DFT results

crystal	space group	functional	result
C14H13NO	Pc	r2SCAN+rVV10 shifted to the HSE06 gap	refractive index at long wavelengths 1.95; electronic permittivity 3.82; refractive index at 589 nm 2.12; birefringence at long wavelengths 0.734; birefringence at 589 nm 1.033; onset of direct absorption at 1 per μm 3.14 eV
CoCr3O24P6Te2	P1	r2SCAN+U shifted to the HSE06 gap	refractive index at long wavelengths 1.90; electronic permittivity 3.61; refractive index at 589 nm 1.98; birefringence at long wavelengths 0.134; birefringence at 589 nm 0.177; onset of direct absorption at 1 per μm 2.57 eV
Bi3TiNbO9	P21	r2SCAN shifted to the HSE06 gap with spin–orbit coupling	refractive index at long wavelengths 2.40; electronic permittivity 5.78; refractive index at 589 nm 2.50; birefringence at long wavelengths 0.061; birefringence at 589 nm 0.072; Abbe number 20
Br8Ca2CdSr	P2/m	r2SCAN+rVV10 shifted to the HSE06 gap	refractive index at long wavelengths 1.82; electronic permittivity 3.30; refractive index at 589 nm 1.85; birefringence at long wavelengths 0.021; birefringence at 589 nm 0.021; Abbe number 30
CoF6SnZn	P312	r2SCAN+U shifted to the HSE06 gap	refractive index at long wavelengths 1.66; electronic permittivity 2.76; refractive index at 589 nm 1.69; birefringence at long wavelengths 0.004; birefringence at 589 nm 0.004; Abbe number 31
Sr2Co2O5	Cm	r2SCAN+U shifted to the HSE06 gap	refractive index at long wavelengths 2.07; electronic permittivity 4.29; refractive index at 589 nm 2.16; birefringence at long wavelengths 0.119; birefringence at 589 nm 0.149; Abbe number 14
La2Rb3SmTe6	C2/m	r2SCAN+rVV10 shifted to the HSE06 gap	refractive index at long wavelengths 2.43; electronic permittivity 5.91; refractive index at 589 nm 2.72; birefringence at long wavelengths 0.151; birefringence at 589 nm 0.262; onset of direct absorption at 1 per μm 2.73 eV
Gd4Se3S4	C2/m	r2SCAN+rVV10 shifted to the HSE06 gap	refractive index at long wavelengths 2.52; electronic permittivity 6.35; refractive index at 589 nm 2.70; birefringence at long wavelengths 0.070; birefringence at 589 nm 0.077; onset of direct absorption at 1 per μm 2.93 eV